First-principles data

At the GGA-PBEsol level, a (001)-oriented surface of BiPO4 (space group #63) (thickness t = 7.2 Å) shows an E_surf of 0.36 J/m2.

At the revTPSS level, a (11-20)-oriented surface of B2AsSb (space group #160) (thickness t = 7.2 Å) (remark: doubtful: it includes the strain energy of another functional's geometry) shows an E_surf of 1.18 J/m2.

According to LDA, the (0001) surface of Ni2In3 (space group P-3m1) (15.7 Å film) has an E_surf of 1.33 J/m2.

According to PBE+D3(BJ), a (0001)-oriented surface of α-quartz GeO2 (thickness t = 9.5 Å) (remark: doubtful: it includes the strain energy of another functional's geometry) has an E_surf of 0.88 J/m2.